{"formula": "tetragonal SnPbTe2", "sg": "P4/mmm, #123", "xc": "LDA", "mixing energy relative to PbTe and SnTe in the Fm-3m structure [meV per atom]": 6.479}
{"formula": "cubic Sn3PbTe4", "sg": "Pm-3m, #221", "xc": "HSE06", "mixing energy relative to PbTe and SnTe in the Fm-3m structure [meV per atom]": 5.225}